Simulation summary

The reaction O-Ru(C5H5)(CO)2* + H2O → O-Ru(OH)(CO)2* + CpH (co-reactant's ligand exchange; following O-H* + RuCpEt(CO)2 → O-Ru(C5H5)(CO)2* + C2H6; the grafted Ru is bonded to one O of the surface) on α-cristobalite SiO2(101) with 4.9 single silanols per nm² (1.63 nm² cell) was studied in rev-vdW-DF2//r2SCAN+rVV10 (remark: r2SCAN+rVV10 missed its lab check on barriers; the path ends above the lowest product, and the step's own rise may be far lower), where its overall reaction barrier, maximum energy rise from any state to a subsequent state, including product desorption equals 2.89 eV.
A fluorine dopant on an oxygen site neighboring a hafnium dopant on an yttrium site (F_O–Hf_Y) in cubic yttrium oxide (Ia-3) (global-minimum configuration found for each charge state) was studied in HSE06 (remark: the pair may not be bound; not checked against measurements), where its hydrostatic strain-induced shift in formation energy for charge state q = +2 at ΔV/V = -1.5%, with EF at the valence band maximum equals -67 meV, its hydrostatic strain-induced shift in formation energy for charge state q = +2 at ΔV/V = +1.5%, with EF at the valence band maximum equals 62 meV, its ΔEf at -2% biaxial strain in the (001) plane, lowest-energy defect orientation, q = +2, EF = E_VBM equals -55 meV, its ΔEf at +2% biaxial strain in the (001) plane, lowest-energy defect orientation, q = +2, EF = E_VBM equals 168 meV, its formation energy at -1% strain under [110] uniaxial stress relative to the unstrained crystal, charge state +2, energetically most favourable orientation, Fermi level at the valence band maximum equals -12 meV and its formation energy at +1% strain under [110] uniaxial stress relative to the unstrained crystal, charge state +2, energetically most favourable orientation, Fermi level at the valence band maximum equals 21 meV.
Within r2SCAN+rVV10, the band of the scissor of NH2 bonded to Si (the higher in wavenumber of 2 such; one mode per cell) at the reacting site before the step N-HfCl(NH2)2* + NH3 → N-Hf(NH2)3* + HCl (earlier: HfCl4 binds at N-H and loses Cl as HCl, then NH3 replaces the grafted group's Cl with NH2, releasing HCl (twice)) on (0001)-oriented β-Si3N4 with 6.0 NH2 and 6.0 NH surface species per nm² (simulation cell of 1.5 nm²) (remark: not checked against measurements) is found to have an out-of-plane IR intensity per cell of 23 km/mol.
cobalt interstitial in amorphous GeO2 (charge state +2, averaged over cells) was studied in r2SCAN (remark: not checked against measurements; a learned potential made the glass), where its energy barrier to migrate 10 Å from the most stable site equals 1.37 eV.
Within DD-r2SCAN, a scandium dopant on a silicon site neighboring a carbon interstitial (Sc_Si–C_i) in 4H-silicon carbide (P63mc) (at a cubic (k) Si lattice site, total spin moment 0 μB in the -1 charge state and 1 μB in the -2 charge state) is found to have a (-/2-) double acceptor level above the valence band of 2.84 eV and a (-/2-) double acceptor level below the conduction band of 0.66 eV.
Within RPBE ΔSCF on r2SCAN+rVV10 geometries, a surface W atom (bonded to 10 W, and to O and C of the adsorbate; 0.1 Å above the adsorbate-free surface's top heavy atom; one of 5 alike) beside the adsorbed product of the step W(CO)5* → W(CO)4* + CO* (earlier: W(CO)6 dissociates at its bond to CO) on bare W(110) (coverage 0.88 per nm²) (remark: its lab check passed, but had no case like this; the product may have lower forms) is found to have a W 4f7/2 core-level binding energy relative to EF (calibrated against one experimental peak) of 31.55 eV and a ΔBE(W 4f7/2) vs. the substrate peak of 0.16 eV.
a Si vacancy near the interface of amorphous SiO2 on amorphous InGaZnO4 (1.8 Å deep in a-SiO2, measured from interface 1) was studied in HISS (remark: one site in one model; one charge is only metastable; the defect moves or rebonds away from this site; includes a wider rearrangement of the stack; an unsure charge correction; the same calculation in HSE06 missed its lab check), where its (-2/-3) charge transition level above the a-InGaZnO4 VBM equals 3.98 eV.
Within PBEsol ΔSCF on r2SCAN+rVV10 geometries, a surface Zr atom (bonded to 6 O, and to C of the adsorbate; 1.2 Å below the adsorbate-free surface's top heavy atom) beside intact adsorbed MgCp2 on hydroxylated monoclinic ZrO2(-111), with 4.5 bridging OH per nm² (coverage 0.75 per nm²) (remark: its lab check passed, but had no case like this; partly dissociated, with a bond stretched by over 18%; a bond of the surface opens; less sure, as electrons probably drifted into a level that the hole pulls down; less sure for a transition metal in a compound) is found to have a ΔBE(Zr 3d5/2) vs. the substrate peak of 0.11 eV.
A gallium dopant on an aluminum site neighboring a germanium dopant on an aluminum site (Ga_Al–Ge_Al) in alpha-alumina (charge 0, spin 1/2, about C3 symmetry, nucleus: O with 2 Al at 1.84 to 1.85 Å, 1 Ga at 2.05 Å and 1 Ge at 2.12 Å, 2.12 Å from the atom with the most spin, mean of 3 alike) was studied in HSE06 (remark: this charge is never the stable one), where its oxygen-17 hyperfine interaction tensor eigenvalue closest to zero equals -48.0 MHz, its principal component of A(¹⁷O) with the second-largest magnitude equals -48.1 MHz, its ¹⁷O HFC principal value Aii (greatest in magnitude) equals -79.5 MHz and its core-polarisation term of the isotropic ¹⁷O HFCC equals 7.70 MHz.
Within optB86b-vdW on r2SCAN geometries, Y migration by the vacancy mechanism in Nb4N3 (I4/mmm) (on Nb's site, paired with a vacancy of Nb) (remark: not checked against measurements; activation energies built on it missed their lab check) is found to have an activation energy for migration within the (001) plane of 3.87 eV, an upper bound on the migration barrier for three-dimensional diffusion of 4.59 eV and a highest transition-state energy among the impurity hops, referenced to the ground-state impurity–vacancy complex of 3.87 eV.
An In atom (with a share of the trapped electrons; neighbours O at 2.13, 2.15, 2.18 and 2.20 Å; nearest metal In at 2.77 Å; 2.04 Å from the defect) at an O vacancy with one H 2.6 Å away (charge -1; as H on metal; the missing O was bonded to 3 In; the metals nearest to the vacant site are In at 1.5 Å, In at 2.0 Å, In at 2.3 Å, Ga at 3.1 Å and Zn at 3.2 Å) in amorphous In-Ga-Zn oxide (In:Ga:Zn = 2:3:1) was studied in LAK ΔSCF on r2SCAN geometries (remark: not checked against measurements; a learned potential made the glass; metals trap two of the electrons, and in HSE06 such forms are almost never as stable as charge +1; without the cell's charged background, about 0.2 eV higher per unit of positive charge), where its In 3d core-level binding energy shift relative to the In average in the defect-free film equals -0.52 eV.
Within r2SCAN, the substitutional Ta-P pair (both on Cu sites) in Cu (copper) (Fm-3m) (2.52 Å pair in a 108-site cell, parent sites 2.53 Å apart, 4 host atoms common to both first shells) (remark: this method missed its lab check on indium's pairs in Cu and Ag) is found to have a binding energy (positive for attraction) of 0.324 eV.